DFT results

Q: What does r2SCAN+rVV10 give for beryllium imide in P4/nmm (temperature: 300)?
A: The LTC in the direction of easiest heat flow at 300 K from the phonon Boltzmann equation at the r2SCAN level is 116.18 W m-1 K-1, the r2SCAN-BTE orientationally averaged lattice thermal conductivity at 300 K in the isotopically pure limit is 80.58 W m-1 K-1, the r2SCAN BTE 4ph share of heat-carrying phonon scattering at T = 300 K is 15.0 %, the mean free path above which phonons carry half of the heat at 300 K (Boltzmann transport, r²SCAN) is 79.9 nm, the BTE-calculated LTC along the a axis at 300 K using r2SCAN is 116.18 W m-1 K-1 and the lattice thermal cond. κ_latt ∥ b (T = 300 K, r2SCAN, Boltzmann eq.) is 116.18 W m-1 K-1.

Task: estimate the r2SCAN result for Co3Be5B in P-62m.
Answer: magnetization M 0.25 μB/atom

Task: estimate the r2SCAN+rVV10 result for Os3Ge4As3 in Im-3m (temperature: 300).
Answer: r2SCAN BTE lattice thermal conductivity along c at 300 K 13.43 W m-1 K-1

Task: estimate the rev-vdW-DF2 result for Bi2O2(C2O4) in I-42m.
Answer: volume 14.0 Å³/atom

Q: What does the Boltzmann equation for a metal (on r2SCAN's electron-phonon coupling, with PBEsol's spin-orbit correction) give for Zr4WGe3 in P-31m (spin-orbit: if heavy)?
A: The electron-phonon resistivity ρ_e-ph at T = 300 K is 151.57 μΩ-cm, the phonon-limited resistivity at 300 K along the most conductive direction (r2SCAN, with any spin-orbit correction) is 103.27 μΩ-cm, the maximum-to-minimum directional resistivity ratio from r2SCAN with any spin-orbit coupling correction is 1.92, the electron MFP at 300 K is 2.8 nm, the r2SCAN Drude scattering time τ of electrons at 300 K, including any SOC correction is 9.3 fs and the line resistivity at 8 nm linewidth and 300 K (square cross-section, r2SCAN with any spin-orbit coupling correction) is 132.2 μΩ-cm.

Q: What does r2SCAN+rVV10 give for KCd4P3(10-14) in R-3m?
A: The surface formation energy is 0.52 J m⁻².

Task: estimate the Boltzmann equation in the hybrid HSE06 result for Dy4HfMo3O14 in R-3 (temperature: 300).
Answer: mean fractional phonon linewidth ⟨Γ/ω⟩ at T = 300 K from HSE06 13.0 %

Task: estimate the r2SCAN result for YZrB4(11-24) in P6/mmm.
Answer: surface formation energy 2.58 J m⁻²

Q: What does r2SCAN give for the (110) surface of BeGeP2 in I-42d?
A: The surface formation energy is 1.12 J m⁻².

Q: What does r2SCAN+U give for Al2WO6 in P42/mnm (temperature: 300)?
A: The phonon thermal conductivity in the c direction at 300 K from the BTE with r2SCAN+U force constants is 14.43 W m-1 K-1.

Q: What does r2SCAN give for MgBeGeSiN4 in Pc?
A: The formation energy from the elements is -1.03 eV/atom.

Q: What does G0W0@r2SCAN give for TaMo in P4/nmm?
A: The hot-electron lifetime at 2 eV (G0W0) is 14.2 fs, the hot-electron inelastic mean free path at 2 eV calculated with G0W0 is 7.1 nm, the hot-electron inelastic mean free path at 5 eV calculated with G0W0 is 0.9 nm, the G0W0 hole lifetime at 2 eV is 6.2 fs and the hole λ_inel (2 eV, G₀W₀) is 1.9 nm.